Computed values

Q: What does r²SCAN give for Au₆CuAl₂ intermetallic [C2/m] (+1.2% equibiaxial strain in (001))?
A: The unit-cell parameter a is 10.35 Å, the unit cell dimension b is 4.778 Å, the crystallographic density D_x is 14.53 g/cm³, the mean nearest-neighbour (NN) spacing is 2.615 Å, the distance from aluminum to the closest atom in its first coordination shell is 2.568 Å and the maximum first-shell Al–neighbour separation r_max is 3.232 Å.

Q: What does r²SCAN give for LaScPtPdZn4 [Amm2]?
A: The average volume per atom is 18.3 A^3/atom.

Task: estimate the PBEsol result for the titanium silver bromide TiAgBr₆ [P1̄].
Answer: average volume per atom 29.9 A^3/atom

Q: What does r²SCAN give for Mn₃FePt₄ intermetallic [P4/mmm] (remark: not the ground state)?
A: The heat of formation is -0.58 eV per atom.

Task: estimate the HSE06 result for γ-MoNi₃ (+2.4% equibiaxial strain in (010)).
Answer: DOS within ~0.2 eV of E_F 0.420 states/eV per atom, total energy per atom referenced to zero strain 18.39 meV atom⁻¹ and half-trace of the in-plane stress tensor (compression negative) 10.24 GPa

Q: What does rSCAN give for the titanium molybdenum aluminum carbide TiMoAlC [P3̄m1]?
A: The DOS within ~0.2 eV of E_F is 0.290 states/eV per atom.

Task: estimate the WC result for Ti₅Co₄Al intermetallic [P4/mmm] (-3% equibiaxial strain in (110)).
Answer: spin polarization near the Fermi level 3.52 % and maximum site-projected spin moment 0.576 μB

Task: estimate the r²SCAN result for BaBi₄Pb₄S₂Sr₃ [Amm2].
Answer: average volume per atom 37.2 A^3/atom